Calculated properties

formula  symmetry  system  theory  remark  isotropic ²⁹Si hyperfine coupling a [MHz]  axial ²⁹Si hyperfine coupling b (A∥ = a + 2b) [MHz]
4H-SiC  -  titanium–oxygen complex (Ti_{Si}–O_{C}), 4H polytype, charge +1, spin 1/2, on the hexagonal site of C and the quasi-cubic site of Si, about Cs symmetry, nucleus: Si with 4 C at 1.83 to 1.91 Å, 3.11 Å from the atom with the most spin, mean of 2 alike  HSE06  the isotropic part lacks core polarization  -24.0  -1.25
diamond cubic Si  Fd-3m  S on Si's site next to interstitial H, charge 0, spin 1/2, about C3v symmetry, nucleus: Si with 4 Si at 2.35 to 2.36 Å, 3.86 Å from the atom with the most spin, mean of 3 alike  r2SCAN on HSE06 geometries  the cell is far too small for this state; the isotropic part lacks core polarization  -21.9  -0.69